Relaxed structures from a DFT study of these cases:
- an O vacancy with added 2 H near the interface of amorphous Al2O3 on SnO(001)
- an O vacancy near the interface of amorphous Al2O3 on SnO(001)

They can include metastable forms and reference structures, such as a clean host or a free molecule. Learned potentials proposed many of the starting structures, and made any amorphous part.

A periodic cell (Al50H2O122Sn48, charge -4), relaxed in r2SCAN+rVV10:
222
Lattice="10.7281 0 0 0 10.7281 0 0 0 28.4067" pbc="T T T"
Sn 7.075 2.024 1.743
Sn 4.48 4.683 1.741
Sn 9.892 4.734 1.713
Sn 7.096 7.416 1.711
Sn 9.671 10.147 1.73
Sn 1.731 2.061 1.779
Sn 1.761 7.469 1.888
Sn 4.276 10.075 1.935
O 8.515 3.388 2.789
O 3.156 6.083 2.837
O 8.527 6.076 2.794
O 0.303 8.796 2.847
O 0.299 0.745 2.858
O 5.652 0.665 2.867
O 5.83 3.347 2.938
O 3.154 3.383 2.922
O 5.844 6.027 2.87
O 0.497 6.115 2.9
O 5.664 8.705 2.862
O 8.357 8.764 2.893
O 2.962 0.704 3.009
O 8.327 0.724 2.957
O 0.458 3.426 2.953
O 2.994 8.744 3.097
Sn 7.194 4.713 4.034
Sn 4.423 2.055 4.138
Sn 9.756 2.073 4.084
Sn 1.805 4.723 4.106
Sn 4.457 7.341 4.12
Sn 9.746 7.422 4.054
Sn 7.037 10.076 4.1
Sn 1.583 10.13 4.164
Sn 1.823 1.903 6.504
Sn 7.138 1.935 6.493
Sn 4.524 4.628 6.506
Sn 9.916 4.624 6.469
Sn 1.725 7.273 6.476
Sn 7.108 7.368 6.491
Sn 4.405 10.032 6.507
Sn 9.738 9.971 6.498
O 8.531 6 7.506
O 0.419 0.531 7.599
O 5.756 0.644 7.601
O 8.479 0.655 7.594
O 0.505 3.209 7.617
O 3.206 3.262 7.608
O 8.573 3.317 7.605
O 3.149 5.948 7.598
O 0.337 8.581 7.578
O 3.035 8.617 7.586
O 5.7 8.689 7.63
O 3.072 0.57 7.707
O 5.897 3.318 7.651
O 0.483 5.888 7.677
O 5.84 6.015 7.654
O 8.39 8.681 7.698
Sn 7.252 4.646 8.747
Sn 9.846 1.897 8.75
Sn 1.857 4.569 8.828
Sn 4.384 7.322 8.797
Sn 9.768 7.266 8.843
Sn 1.716 9.918 8.811
Sn 4.508 1.959 8.871
Sn 7.056 9.929 8.93
Sn 9.819 9.93 10.834
Sn 1.603 7.268 10.875
Sn 5.038 5.004 11.013
Sn 6.953 7.434 10.979
Sn 4.2 9.741 11.03
Sn 7.226 1.617 11.064
Sn 1.914 1.823 11.128
Sn 9.884 4.279 11.215
O 0.427 0.443 12.119
O 8.649 2.773 12.198
O 0.049 8.476 12.15
O 2.774 8.485 12.15
O 8.445 0.092 12.252
O 3.295 2.982 12.372
O 0.623 3.172 12.384
H 6.141 4.069 12.413
O 0.826 5.922 12.365
O 5.543 8.709 12.429
O 3.113 0.334 12.479
O 5.933 0.907 12.572
O 3.723 5.748 12.552
O 8.85 5.38 12.701
O 8.06 8.013 12.84
Sn 2.154 4.496 13.23
Sn 9.839 7.061 13.327
Sn 9.882 1.611 13.436
Sn 1.578 9.755 13.389
Sn 7.052 9.866 13.567
Sn 4.31 1.63 13.653
H 7.024 6.961 13.7
Sn 4.407 7.343 13.782
Sn 7.364 4.376 13.859
O 6.374 6.312 14.073
O 10.627 4.519 15.73
Al 1.691 4.487 15.871
Al 10.468 6.464 15.853
O 1.587 6.265 16.044
O 3.053 8.849 16.49
O 0.117 8.16 16.701
O 2.532 3.516 16.976
O 9.073 5.987 16.98
Al 1.885 7.71 16.959
Al 9.732 4.316 17.228
O 8.885 0.043 17.322
O 0.573 1.513 17.34
O 8.649 2.952 17.545
Al 9.873 9.283 17.619
Al 3.85 9.844 17.608
O 5.773 4.029 17.691
Al 2.149 2.065 17.805
O 3.385 0.766 17.942
Al 9.696 1.517 17.871
O 8.297 8.539 17.937
O 5.642 9.444 17.993
Al 7.335 10.222 18.158
Al 6.995 3.002 18.333
Al 8.381 6.84 18.346
O 0.138 4.453 18.512
O 4.365 6.726 18.491
O 6.712 1.261 18.693
O 1.717 7.094 18.685
O 6.763 6.642 18.871
Al 5.739 5.157 19.011
Al 5.555 7.923 18.955
O 3.046 9.365 19.139
O 10.694 9.456 19.213
Al 0.463 5.891 19.425
O 9.574 1.259 19.609
O 9.448 6.357 19.636
O 2.188 2.013 19.691
Al 3.222 6.221 19.693
Al 3 0.338 19.819
O 7.113 4.111 19.784
Al 1.555 8.62 19.932
O 7.674 10.133 19.957
O 1.913 5.112 20.337
Al 6.425 0.821 20.449
O 4.576 5.187 20.431
Al 9.538 10.146 20.444
O 4.557 0.624 20.663
O 5.702 8.416 20.695
Al 2.086 3.367 20.822
O 0.555 7.349 20.836
Al 9.997 2.092 21.052
O 3.018 7.407 21.052
O 1.865 10.048 21.105
O 6.244 2.341 21.412
Al 9.437 6.778 21.391
O 8.958 8.563 21.373
Al 7.233 9.051 21.528
Al 7.256 3.929 21.553
O 0.589 3.086 21.652
O 10.06 0.473 21.835
O 3.564 3.208 21.811
O 8.858 3.201 21.825
O 7.874 5.861 21.904
Al 4.476 7.969 21.914
Al 4.627 1.833 21.975
O 6.864 0 22.097
Al 1.516 6.443 22.071
Al 4.342 4.883 22.222
O 10.587 5.626 22.363
O 4.993 6.531 22.733
Al 2.096 9.505 22.751
Al 10.116 3.944 22.934
O 2.652 5.32 22.943
O 6.016 4.354 23.007
O 3.866 9.263 22.968
Al 6.731 6.383 23.143
O 6.891 8.28 23.093
O 1.521 7.865 23.25
Al 10.512 0.61 23.543
Al 7.4 0.625 23.619
O 4.394 1.119 23.57
O 1.365 10.637 23.856
O 10.476 2.322 23.961
O 7.298 2.289 24.109
O 8.964 10.695 24.13
O 9.122 4.43 24.347
Al 4.662 9.998 24.389
Al 5.868 3.368 24.675
O 4.006 3.688 24.678
Al 2.668 4.844 24.664
O 7.159 6.655 24.843
O 6.419 10.417 24.817
Al 6.927 8.466 24.903
Al 1.456 7.468 24.958
Al 3.745 1.837 25.128
O 1.079 4.314 25.219
O 5.132 8.415 25.245
Al 8.401 2.996 25.417
O 2.889 6.453 25.443
O 10.669 6.741 25.451
Al 0.489 2.553 25.603
O 2.1 1.856 25.717
Al 10.089 5.046 25.715
O 3.617 10.649 25.669
O 1.461 8.923 25.839
Al 1.703 0.008 25.863
O 5.318 2.051 25.898
O 6.995 4.04 25.886
Al 9.112 10.607 25.927
O 10.704 0.604 25.992
O 8.462 8.876 26.011
Al 7.068 5.722 26.344
Al 4.318 7.239 26.319
Al 6.339 0.757 26.441
O 8.039 1.208 26.395
O 9.851 3.341 26.456
Al 9.582 7.567 26.667
O 8.773 5.985 26.842
O 5.538 6.218 26.953
O 3.446 8.265 27.461
Al 3.9 10.022 27.519
O 5.575 10.469 27.558
Al 1.606 8.687 27.665
O 2.125 10.42 27.707
O 10.659 8.188 27.85

A periodic cell (Al50H2O122Sn48, charge -3, net moment 1 μB), relaxed in r2SCAN+rVV10:
222
Lattice="10.7281 0 0 0 10.7281 0 0 0 28.4067" pbc="T T T"
Sn 7.032 2.008 1.739
Sn 4.477 4.679 1.735
Sn 9.883 4.726 1.713
Sn 7.118 7.392 1.71
Sn 9.649 10.136 1.726
Sn 1.684 2.074 1.771
Sn 1.78 7.479 1.882
Sn 4.256 10.068 1.925
O 8.479 3.367 2.765
O 3.184 6.096 2.838
O 8.551 6.057 2.826
O 5.671 8.69 2.828
O 0.314 8.805 2.837
O 5.605 0.652 2.886
O 8.278 0.701 2.95
O 0.249 0.754 2.857
O 3.117 3.393 2.907
O 5.87 6.006 2.865
O 0.522 6.12 2.885
O 8.367 8.742 2.911
O 2.916 0.711 2.981
O 5.794 3.327 2.951
O 0.422 3.433 2.982
O 3 8.752 3.117
Sn 7.188 4.69 4.037
Sn 4.378 2.05 4.127
Sn 9.711 2.066 4.078
Sn 1.799 4.733 4.099
Sn 4.478 7.338 4.109
Sn 9.769 7.417 4.053
Sn 1.562 10.141 4.149
Sn 7.012 10.055 4.091
Sn 1.735 1.926 6.515
Sn 7.071 1.909 6.494
Sn 4.528 4.619 6.509
Sn 9.924 4.601 6.481
Sn 1.778 7.287 6.508
Sn 7.159 7.318 6.483
Sn 4.349 10.013 6.499
Sn 9.702 9.956 6.502
O 0.303 0.555 7.63
O 5.658 0.611 7.612
O 8.353 0.577 7.631
O 3.155 3.269 7.602
O 8.527 3.257 7.581
O 3.211 5.96 7.636
O 8.585 5.95 7.555
O 0.366 8.604 7.578
O 5.727 8.66 7.551
O 2.965 0.575 7.682
O 0.459 3.228 7.696
O 5.847 3.288 7.688
O 0.54 5.906 7.667
O 5.896 5.98 7.656
O 3.066 8.626 7.71
O 8.418 8.633 7.726
Sn 9.758 1.885 8.781
Sn 1.859 4.585 8.837
Sn 7.254 4.606 8.77
Sn 4.475 7.314 8.788
Sn 9.808 7.252 8.842
Sn 1.666 9.946 8.812
Sn 4.428 1.953 8.855
Sn 7.023 9.92 8.869
Sn 6.94 7.283 10.932
Sn 7.178 1.642 11.02
Sn 4.941 4.887 11.062
Sn 1.889 7.161 11.123
Sn 9.689 9.77 11.063
Sn 1.81 1.836 11.194
Sn 9.889 4.288 11.223
Sn 4.34 9.944 11.188
O 0.303 0.406 12.186
O 8.549 2.858 12.222
O 0.295 8.437 12.188
O 8.326 0.222 12.293
O 5.673 0.71 12.347
O 3.254 3.055 12.354
O 0.77 5.848 12.406
O 2.949 8.56 12.364
O 5.674 8.616 12.355
O 2.973 0.442 12.545
O 0.536 3.117 12.479
O 3.549 5.869 12.456
O 8.4 8.3 12.455
H 6.026 4.093 12.6
O 8.764 5.48 12.588
Sn 9.866 7.063 13.259
Sn 2.091 4.454 13.437
Sn 9.795 1.667 13.468
Sn 7.122 9.717 13.532
Sn 1.55 9.81 13.465
Sn 4.309 1.717 13.609
Sn 4.395 7.396 13.72
Sn 7.441 4.378 13.855
O 6.477 6.311 14.226
H 6.382 6.324 15.189
O 10.529 4.584 15.575
Al 10.431 6.553 15.782
O 1.54 6.301 16.029
Al 1.445 4.552 16.386
O 3.083 8.869 16.457
O 0.116 8.217 16.658
O 8.972 6.082 16.878
Al 1.884 7.759 16.907
Al 9.585 4.411 17.038
O 2.628 3.541 17.068
O 8.916 0.093 17.316
O 0.611 1.618 17.331
O 8.688 3.013 17.594
Al 9.9 9.333 17.604
Al 3.898 9.838 17.588
O 5.864 4.103 17.652
Al 2.222 2.053 17.816
O 3.433 0.755 17.928
Al 9.738 1.562 17.876
O 0.326 4.73 18.009
O 8.34 8.579 17.954
O 5.686 9.452 17.976
Al 7.367 10.256 18.16
Al 8.404 6.877 18.336
Al 7.01 3.027 18.351
O 4.421 6.719 18.482
O 1.772 7.143 18.632
O 6.737 1.285 18.693
O 6.807 6.68 18.909
Al 5.774 5.191 19.01
Al 5.577 7.947 18.963
O 3.115 9.353 19.128
O 0.011 9.47 19.188
Al 0.53 5.933 19.302
O 9.623 1.272 19.605
O 9.494 6.227 19.562
O 2.224 1.981 19.691
Al 3.256 6.202 19.662
Al 3.046 0.319 19.818
O 7.107 4.115 19.8
Al 1.607 8.614 19.906
O 7.705 10.157 19.954
O 1.914 5.054 20.182
O 4.59 5.18 20.416
Al 9.57 10.127 20.429
Al 6.456 0.823 20.456
O 4.592 0.621 20.657
O 5.711 8.434 20.696
Al 2.123 3.352 20.802
O 0.571 7.317 20.76
O 3.022 7.384 21.023
Al 10.018 2.058 21.08
O 1.901 10.032 21.081
Al 9.453 6.723 21.332
O 8.97 8.511 21.291
O 6.269 2.334 21.422
Al 7.257 9.043 21.52
O 0.605 3.096 21.604
Al 7.274 3.92 21.565
O 10.084 0.434 21.836
O 3.59 3.205 21.796
O 8.877 3.187 21.816
O 7.894 5.843 21.879
Al 4.479 7.962 21.899
Al 4.648 1.827 21.972
Al 1.509 6.463 22.054
O 6.886 10.717 22.093
Al 4.365 4.882 22.207
O 10.603 5.623 22.336
O 5.014 6.53 22.713
Al 2.111 9.512 22.737
Al 10.135 3.942 22.923
O 2.653 5.319 22.885
O 6.036 4.358 23
O 3.874 9.252 22.956
Al 6.757 6.376 23.13
O 6.938 8.268 23.082
O 1.51 7.875 23.22
Al 7.402 0.624 23.617
Al 10.521 0.593 23.559
O 4.402 1.109 23.557
O 1.389 10.641 23.839
O 10.504 2.319 23.918
O 7.303 2.289 24.103
O 8.963 10.689 24.121
O 9.126 4.424 24.325
Al 4.67 9.992 24.38
O 4.012 3.691 24.644
Al 2.672 4.847 24.619
Al 5.875 3.371 24.669
O 7.167 6.646 24.833
O 6.424 10.415 24.812
Al 1.455 7.472 24.934
Al 6.941 8.458 24.892
Al 3.751 1.836 25.112
O 1.081 4.319 25.166
O 5.143 8.408 25.223
Al 8.403 2.994 25.414
O 2.894 6.457 25.398
O 10.671 6.741 25.43
Al 0.503 2.561 25.567
O 2.108 1.859 25.702
Al 10.09 5.049 25.691
O 3.624 10.647 25.656
Al 1.713 0.009 25.847
O 1.462 8.925 25.818
O 10.708 0.601 25.941
O 5.32 2.055 25.885
O 7.002 4.038 25.882
Al 9.111 10.603 25.919
O 8.469 8.872 26.004
Al 7.072 5.721 26.339
Al 4.322 7.234 26.295
Al 6.34 0.759 26.436
O 8.043 1.208 26.389
O 9.867 3.339 26.429
Al 9.59 7.562 26.657
O 8.783 5.979 26.828
O 5.538 6.215 26.938
O 3.446 8.262 27.434
Al 3.902 10.019 27.503
Al 1.611 8.686 27.645
O 5.574 10.471 27.552
O 2.126 10.421 27.688
O 10.67 8.18 27.839

A periodic cell (Al50H2O122Sn48, charge -2), relaxed in r2SCAN+rVV10:
222
Lattice="10.7281 0 0 0 10.7281 0 0 0 28.4067" pbc="T T T"
Sn 7.013 2.019 1.706
Sn 1.672 2.086 1.739
Sn 4.462 4.703 1.706
Sn 9.872 4.742 1.679
Sn 7.098 7.413 1.683
Sn 9.633 10.14 1.694
Sn 1.771 7.494 1.865
Sn 4.239 10.08 1.903
O 8.466 3.381 2.741
O 0.232 0.766 2.829
O 5.856 6.025 2.847
O 3.172 6.111 2.831
O 8.538 6.069 2.796
O 5.656 8.706 2.819
O 0.295 8.818 2.821
O 5.587 0.669 2.878
O 8.26 0.713 2.922
O 5.779 3.345 2.923
O 3.103 3.413 2.89
O 0.509 6.133 2.873
O 8.349 8.754 2.903
O 2.898 0.733 2.968
O 0.41 3.445 2.957
O 2.98 8.769 3.127
Sn 9.695 2.081 4.03
Sn 7.176 4.707 3.994
Sn 9.752 7.428 4.021
Sn 4.362 2.072 4.09
Sn 1.783 4.748 4.065
Sn 4.464 7.357 4.088
Sn 6.997 10.073 4.058
Sn 1.542 10.161 4.116
Sn 1.734 1.936 6.519
Sn 7.074 1.897 6.498
Sn 4.536 4.632 6.534
Sn 9.929 4.591 6.492
Sn 1.774 7.295 6.529
Sn 7.155 7.301 6.513
Sn 9.689 9.937 6.514
Sn 4.335 10.012 6.513
O 0.295 0.556 7.608
O 5.648 0.612 7.603
O 8.342 0.551 7.641
O 8.534 3.233 7.583
O 3.16 3.285 7.607
O 8.586 5.93 7.572
O 0.354 8.605 7.599
O 5.712 8.659 7.558
O 2.956 0.59 7.691
O 0.468 3.229 7.713
O 5.853 3.287 7.692
O 0.544 5.905 7.666
O 3.216 5.976 7.654
O 5.902 5.978 7.707
O 3.052 8.642 7.741
O 8.403 8.612 7.75
Sn 9.76 1.873 8.778
Sn 4.427 1.958 8.842
Sn 1.856 4.594 8.845
Sn 7.266 4.581 8.787
Sn 4.471 7.327 8.804
Sn 1.65 9.964 8.818
Sn 9.803 7.241 8.858
Sn 7.012 9.912 8.876
Sn 6.954 7.269 10.943
Sn 7.191 1.605 11.028
Sn 4.93 4.846 11.085
Sn 9.701 9.731 11.089
Sn 1.811 1.812 11.217
Sn 9.903 4.251 11.236
Sn 1.948 7.136 11.174
Sn 4.356 9.925 11.24
O 0.288 0.379 12.189
O 8.551 2.825 12.221
O 0.332 8.408 12.2
O 8.309 0.178 12.306
O 5.637 0.727 12.303
O 3.269 3.059 12.336
O 0.798 5.817 12.407
O 2.985 8.555 12.422
O 5.713 8.593 12.371
O 0.542 3.081 12.498
O 3.58 5.869 12.469
O 8.439 8.26 12.46
O 2.954 0.444 12.575
H 6.03 4.115 12.61
O 8.798 5.448 12.598
Sn 9.908 7.025 13.274
Sn 9.787 1.639 13.482
Sn 2.098 4.428 13.463
Sn 1.549 9.798 13.497
Sn 4.322 1.722 13.602
Sn 7.185 9.633 13.572
Sn 4.426 7.378 13.762
Sn 7.46 4.384 13.872
O 6.552 6.334 14.24
H 6.47 6.357 15.205
O 10.538 4.577 15.591
Al 10.443 6.547 15.806
O 1.553 6.293 16.036
Al 1.438 4.554 16.443
O 3.089 8.867 16.443
O 0.122 8.211 16.656
O 8.973 6.078 16.879
Al 1.895 7.755 16.916
O 2.639 3.538 17.071
Al 9.585 4.407 17.053
O 8.919 0.088 17.308
O 0.609 1.636 17.319
O 8.686 3.008 17.588
O 5.872 4.104 17.642
Al 9.902 9.327 17.605
Al 3.899 9.835 17.585
Al 2.224 2.05 17.818
O 3.431 0.751 17.917
Al 9.739 1.558 17.872
O 8.341 8.575 17.947
O 0.328 4.735 18.021
O 5.687 9.449 17.969
Al 7.368 10.254 18.161
Al 8.402 6.875 18.341
Al 7.009 3.023 18.35
O 4.416 6.721 18.476
O 1.771 7.142 18.634
O 6.737 1.281 18.688
O 6.803 6.679 18.903
Al 5.775 5.188 19.005
Al 5.574 7.946 18.961
O 3.111 9.351 19.119
O 0.013 9.467 19.186
Al 0.53 5.94 19.32
O 9.625 1.27 19.599
O 9.491 6.225 19.564
O 2.225 1.978 19.688
Al 3.259 6.2 19.665
Al 3.045 0.316 19.817
O 7.107 4.114 19.795
Al 1.609 8.613 19.908
O 7.707 10.155 19.951
O 1.917 5.053 20.183
O 4.593 5.181 20.414
Al 9.571 10.125 20.428
Al 6.456 0.821 20.453
O 4.592 0.62 20.652
O 5.71 8.434 20.693
Al 2.122 3.35 20.801
O 0.57 7.315 20.76
O 3.021 7.387 21.02
Al 10.015 2.06 21.074
O 1.903 10.033 21.077
Al 9.447 6.722 21.336
O 8.969 8.51 21.29
O 6.269 2.334 21.418
Al 7.256 9.043 21.518
O 0.602 3.096 21.599
Al 7.271 3.921 21.562
O 10.084 0.436 21.83
O 3.59 3.206 21.794
O 8.874 3.187 21.815
O 7.89 5.843 21.878
Al 4.479 7.962 21.897
Al 4.648 1.828 21.966
Al 1.508 6.463 22.056
O 6.884 10.717 22.09
Al 4.364 4.882 22.207
O 10.601 5.624 22.336
O 5.011 6.53 22.713
Al 2.11 9.515 22.735
Al 10.131 3.943 22.92
O 2.651 5.32 22.885
O 6.035 4.359 22.999
O 3.873 9.252 22.953
Al 6.754 6.377 23.129
O 6.934 8.27 23.081
O 1.508 7.878 23.217
Al 7.401 0.63 23.612
Al 10.519 0.599 23.551
O 4.402 1.11 23.553
O 1.386 10.646 23.837
O 10.504 2.323 23.918
O 7.303 2.293 24.106
O 8.962 10.696 24.118
O 9.125 4.428 24.326
Al 4.673 9.999 24.368
O 4.012 3.696 24.641
Al 2.671 4.851 24.618
Al 5.876 3.376 24.667
O 7.163 6.649 24.833
O 6.424 10.42 24.811
Al 1.455 7.474 24.93
Al 6.942 8.462 24.89
Al 3.75 1.846 25.102
O 1.082 4.324 25.171
O 5.144 8.417 25.228
Al 8.402 3.001 25.414
O 2.895 6.461 25.398
O 10.673 6.746 25.434
Al 0.502 2.567 25.565
O 3.621 10.646 25.646
O 2.108 1.863 25.696
Al 10.092 5.053 25.689
Al 1.706 0.018 25.829
O 1.453 8.931 25.811
O 10.705 0.608 25.946
O 5.315 2.059 25.883
O 6.999 4.043 25.885
Al 9.108 10.611 25.913
O 8.471 8.878 26.006
Al 7.072 5.727 26.338
Al 4.323 7.237 26.293
Al 6.336 0.762 26.43
O 8.04 1.21 26.396
O 9.866 3.344 26.432
Al 9.592 7.569 26.655
O 8.781 5.987 26.834
O 5.543 6.227 26.952
O 3.441 8.267 27.431
Al 3.896 10.024 27.46
Al 1.608 8.698 27.627
O 5.562 10.489 27.561
O 2.126 10.429 27.681
O 10.672 8.181 27.848

A periodic cell (Al50H2O122Sn48), relaxed in r2SCAN+rVV10:
222
Lattice="10.7281 0 0 0 10.7281 0 0 0 28.4067" pbc="T T T"
Sn 7.141 1.901 1.682
Sn 1.809 1.993 1.713
Sn 4.551 4.557 1.679
Sn 9.964 4.696 1.651
Sn 7.136 7.311 1.661
Sn 9.712 10.082 1.661
Sn 1.816 7.4 1.833
Sn 4.319 9.931 1.871
O 8.597 3.319 2.721
O 5.709 0.514 2.832
O 0.353 0.714 2.803
O 5.904 5.88 2.838
O 3.218 5.971 2.785
O 8.587 6.005 2.796
O 0.339 8.771 2.811
O 5.909 3.195 2.919
O 3.235 3.289 2.935
O 0.541 3.397 2.911
O 0.552 6.089 2.915
O 5.702 8.554 2.862
O 8.393 8.693 2.856
O 3.017 0.614 2.978
O 8.377 0.658 2.984
O 3.017 8.63 3.145
Sn 9.827 2.026 3.987
Sn 7.268 4.598 3.954
Sn 1.883 4.663 4.031
Sn 9.802 7.375 3.983
Sn 7.076 9.974 4.029
Sn 4.493 1.923 4.059
Sn 4.503 7.206 4.055
Sn 1.621 10.069 4.075
Sn 7.198 1.84 6.527
Sn 1.835 1.907 6.5
Sn 4.576 4.509 6.535
Sn 9.938 4.594 6.51
Sn 7.144 7.21 6.526
Sn 1.78 7.273 6.534
Sn 4.382 9.866 6.526
Sn 9.744 9.952 6.512
O 5.768 0.463 7.589
O 0.418 0.58 7.556
O 8.628 3.213 7.632
O 3.197 5.881 7.604
O 5.706 8.506 7.644
O 0.34 8.635 7.648
O 3.085 0.521 7.703
O 5.937 3.141 7.734
O 3.255 3.194 7.7
O 0.584 3.29 7.651
O 5.892 5.827 7.722
O 8.563 5.896 7.663
O 0.517 5.964 7.728
O 8.395 8.569 7.707
O 8.459 0.521 7.761
O 3.031 8.567 7.786
Sn 4.503 1.805 8.817
Sn 9.888 1.885 8.816
Sn 7.272 4.517 8.812
Sn 1.884 4.574 8.806
Sn 4.464 7.183 8.829
Sn 9.821 7.268 8.822
Sn 7.06 9.891 8.827
Sn 1.687 9.957 8.81
H 7.909 1.532 10.089
Sn 1.728 1.733 11.322
Sn 4.609 4.396 11.286
Sn 9.93 4.511 11.335
Sn 1.867 7.207 11.325
Sn 9.552 9.999 11.29
Sn 7.056 7.089 11.412
Sn 4.275 9.771 11.543
Sn 6.933 2.014 11.56
O 3.264 5.794 12.335
O 0.302 8.596 12.311
O 0.16 0.57 12.357
O 8.638 5.94 12.396
O 0.608 3.186 12.514
O 8.535 3.251 12.523
O 0.59 5.898 12.486
O 2.827 0.401 12.618
O 8.191 0.545 12.59
O 3.492 3.075 12.551
O 5.969 5.476 12.581
O 5.689 8.329 12.628
O 8.376 8.582 12.582
O 5.51 0.338 12.723
O 2.969 8.438 12.807
Sn 9.858 7.255 13.375
Sn 2.003 4.443 13.558
Sn 9.766 1.85 13.679
Sn 1.506 9.861 13.719
Sn 4.388 7.04 13.804
Sn 7.003 9.853 13.763
H 6.036 2.929 13.879
Sn 7.294 4.5 13.941
Sn 4.296 1.658 13.967
O 10.497 4.611 15.599
Al 10.416 6.574 15.871
O 1.525 6.303 16.04
O 3.101 8.84 16.375
Al 1.384 4.575 16.516
O 0.121 8.237 16.661
O 8.957 6.104 16.904
Al 1.899 7.76 16.938
O 2.612 3.533 17.027
Al 9.539 4.427 17.075
O 8.895 0.089 17.285
O 0.57 1.667 17.279
O 8.64 3.011 17.546
Al 3.874 9.833 17.549
O 5.829 4.084 17.628
Al 9.877 9.335 17.62
Al 2.195 2.048 17.793
O 3.399 0.749 17.866
Al 9.705 1.565 17.855
O 8.316 8.581 17.947
O 0.29 4.742 18.034
O 5.654 9.445 17.951
Al 7.337 10.254 18.154
Al 6.971 3.014 18.347
Al 8.363 6.888 18.366
O 4.365 6.727 18.458
O 1.731 7.137 18.632
O 6.706 1.273 18.669
O 6.759 6.675 18.893
Al 5.741 5.179 18.99
Al 5.533 7.943 18.95
O 3.045 9.355 19.062
O 10.709 9.473 19.194
Al 0.495 5.949 19.349
O 9.587 1.287 19.577
O 9.454 6.219 19.574
O 2.197 1.978 19.655
Al 3.232 6.196 19.666
Al 3.011 0.312 19.795
O 7.082 4.114 19.778
Al 1.579 8.612 19.91
O 7.676 10.158 19.944
O 1.889 5.048 20.17
Al 6.424 0.818 20.442
O 4.568 5.183 20.404
Al 9.531 10.118 20.431
O 4.559 0.617 20.628
O 5.674 8.435 20.68
Al 2.09 3.343 20.787
O 0.538 7.315 20.759
O 2.988 7.396 21.006
Al 9.977 2.069 21.055
O 1.891 10.035 21.064
Al 9.405 6.72 21.348
O 8.931 8.508 21.287
O 6.237 2.333 21.4
Al 7.217 9.041 21.515
O 0.569 3.096 21.582
Al 7.239 3.923 21.551
O 10.051 0.442 21.81
O 3.557 3.202 21.779
O 8.841 3.19 21.809
Al 4.616 1.825 21.947
O 7.853 5.842 21.876
Al 4.449 7.959 21.889
Al 1.474 6.467 22.059
O 6.847 10.716 22.084
Al 4.333 4.877 22.199
O 10.569 5.626 22.336
O 4.975 6.527 22.71
Al 2.086 9.522 22.726
Al 10.098 3.943 22.914
O 2.618 5.321 22.874
O 3.846 9.25 22.944
O 6.005 4.357 22.99
Al 6.717 6.375 23.127
O 6.894 8.27 23.078
O 1.479 7.887 23.21
Al 10.488 0.609 23.525
O 4.375 1.108 23.538
Al 7.374 0.637 23.6
O 1.352 10.652 23.827
O 10.478 2.328 23.912
O 7.278 2.297 24.105
O 8.938 10.705 24.108
O 9.099 4.433 24.327
Al 4.654 10.005 24.341
O 3.983 3.701 24.626
Al 2.641 4.853 24.607
Al 5.851 3.381 24.657
O 7.132 6.653 24.833
O 6.401 10.425 24.808
Al 1.43 7.478 24.918
Al 6.92 8.465 24.886
Al 3.72 1.859 25.078
O 1.056 4.327 25.173
O 5.121 8.43 25.238
Al 8.374 3.01 25.41
O 2.871 6.465 25.386
O 10.654 6.75 25.445
Al 0.474 2.571 25.559
O 3.586 10.637 25.618
O 2.082 1.864 25.687
Al 10.071 5.055 25.686
Al 1.67 0.029 25.801
O 1.408 8.941 25.799
O 5.281 2.062 25.869
O 6.968 4.048 25.886
Al 9.081 10.623 25.899
O 10.678 0.616 25.96
O 8.456 8.885 26.014
Al 7.048 5.731 26.337
Al 4.303 7.227 26.277
Al 6.305 0.768 26.413
O 8.009 1.211 26.402
O 9.839 3.349 26.435
Al 9.577 7.575 26.66
O 8.756 5.997 26.847
O 5.524 6.238 26.972
O 3.406 8.259 27.412
Al 3.871 10.013 27.379
Al 1.587 8.705 27.589
O 5.511 10.529 27.574
O 2.119 10.426 27.682
O 10.665 8.169 27.877
